DFT results

| compound | system | theory | remark | energy of the segregated solute minus that of the solute on a substitutional site in bulk RhAl [eV] |
|---|---|---|---|---|
| substitutional Ru on Rh sites at the RhAl(110)/O-terminated α-quartz SiO₂(0001) coincidence interface | substitution at the most compressed Rh site, coverage one solute per 1.25 nm², 10 and 6 surface cells matched, relative rotation 0°, SiO₂ strained 0.9% and -1.1% | DFT (r2SCAN) | not checked against measurements; an idealized interface, with no sites tried inside the SiO2; the partner has distorted | 0.51 |
| Ta substituting for Al at the Σ3 (112)[1-10] symmetric tilt grain boundary in CsCl-type RhAl | substituting for Al 1.3 Å from the boundary plane, one solute atom per 0.87 nm² | DFT (r2SCAN) | not checked against measurements | -0.46 |